DFT results

Formula	Symmetry	Functional	Result
Ti3PN	Cmcm	DFT-r2SCAN	density 4.98 g/cc; energy above the lowest-energy combination of other phases -53 meV atom⁻¹; cohesive energy 5.99 eV per atom; DOS at the Fermi level 0.42 per eV per atom
trigonal LaFeTeO6	No. 163	DFT-r2SCAN	density 5.68 g/cc; energy above the lowest-energy combination of other phases -22 meV atom⁻¹; cohesive energy 5.21 eV per atom